* (0001) face of wurtzite-structure ZnO after hydroxylation, carrying 5.6 OH bridges per nm², surface Zn atom (bonded to 3 O, and to O of the adsorbate; 1.3 Å below the adsorbate-free surface's top heavy atom; one of 2 alike) beside intact adsorbed CO2, surface concentration Γ = 0.92 nm⁻²: r2SCAN ΔSCF on r2SCAN+rVV10 geometries (remark: the slab has an unscreened polarization field; the slab's own field lowers the top's lines by roughly 0.2 eV against the substrate's; a bond of the surface opens) Zn 2p3/2 core-level shift with respect to the substrate line 0.12 eV, ΔBE_initial(Zn 2p3/2) vs. substrate peak -0.05 eV